Computed values

## rhombohedral B3Ba3F3Mg2O9Zn (#146)
LDA+U results
energy of mixing from BaZnBO3F and BaMgBO3F in the P-6 structure: 1.240 meV/atom